Computed values

According to PBE0-D3(BJ), the gas-phase reaction In(OH)3 → In(OH)2 + OH has a reactant In-O distance to the leaving group of 1.974 Å, a summed Wiberg-Mayer bond order to the departing ligand of 0.80, a relaxed bond stiffness (inverse compliance) of the bond being cleaved of 309 N/m, a sum of Bader atomic charges over the leaving ligand in the reactant of -0.61 e and an electronic bond dissociation energy without fragment relaxation of 347 kJ mol⁻¹.
At the PBE0-D3(BJ) level, the gas-phase reaction InCl2(OSiH3) → InCl2 + OSiH3 shows a reactant In-O distance to the leaving group of 1.952 Å, a summed Wiberg-Mayer bond order to the departing ligand of 0.76, a relaxed bond stiffness (inverse compliance) of the bond being cleaved of 321 N/m, a sum of Bader atomic charges over the leaving ligand in the reactant of -0.63 e and an electronic bond dissociation energy without fragment relaxation of 353 kJ mol⁻¹.
According to PBE0-D3(BJ), the gas-phase reaction In(dmae) → In + dmae (dmae: 2-dimethylaminoethoxo) has a reactant In-O distance to the leaving group of 2.074 Å, a reactant In-N distance to the leaving group of 2.593 Å, a summed Wiberg-Mayer bond order to the departing ligand of 0.99, a sum of Bader atomic charges over the leaving ligand in the reactant of -0.67 e and an electronic bond dissociation energy without fragment relaxation of 401 kJ mol⁻¹.
At the PBE0-D3(BJ) level, the gas-phase reaction InF2(OH) → InF2 + OH shows a reactant In-O distance to the leaving group of 1.956 Å, a summed Wiberg-Mayer bond order to the departing ligand of 0.86, a relaxed bond stiffness (inverse compliance) of the bond being cleaved of 333 N/m, a sum of Bader atomic charges over the leaving ligand in the reactant of -0.57 e and an electronic bond dissociation energy without fragment relaxation of 330 kJ mol⁻¹.
At the PBE0-D3(BJ) level, the gas-phase reaction InCl2(dmae) → InCl2 + dmae (dmae: 2-dimethylaminoethoxo) shows a reactant In-O distance to the leaving group of 2.012 Å, a reactant In-N distance to the leaving group of 2.297 Å, a summed Wiberg-Mayer bond order to the departing ligand of 1.02, a sum of Bader atomic charges over the leaving ligand in the reactant of -0.50 e and an electronic bond dissociation energy without fragment relaxation of 402 kJ mol⁻¹.
At the PBE0-D3(BJ) level, the gas-phase reaction InCl(OH)2 → InCl(OH) + OH shows a reactant In-O distance to the leaving group of 1.962 Å, a summed Wiberg-Mayer bond order to the departing ligand of 0.83, a relaxed bond stiffness (inverse compliance) of the bond being cleaved of 325 N/m, a sum of Bader atomic charges over the leaving ligand in the reactant of -0.59 e and an electronic bond dissociation energy without fragment relaxation of 346 kJ mol⁻¹.
At the PBE0-D3(BJ) level, the gas-phase reaction InMe(OH)2 → InMe(OH) + OH shows a reactant In-O distance to the leaving group of 1.993 Å, a summed Wiberg-Mayer bond order to the departing ligand of 0.78, a relaxed bond stiffness (inverse compliance) of the bond being cleaved of 283 N/m, a sum of Bader atomic charges over the leaving ligand in the reactant of -0.65 e and an electronic bond dissociation energy without fragment relaxation of 370 kJ mol⁻¹.
According to PBE0-D3(BJ), the gas-phase reaction InMe2(OCH2CF3) → InMe2 + OCH2CF3 has a reactant In-O distance to the leaving group of 2.038 Å, a summed Wiberg-Mayer bond order to the departing ligand of 0.66, a relaxed bond stiffness (inverse compliance) of the bond being cleaved of 216 N/m, a sum of Bader atomic charges over the leaving ligand in the reactant of -0.73 e and an electronic bond dissociation energy without fragment relaxation of 380 kJ mol⁻¹.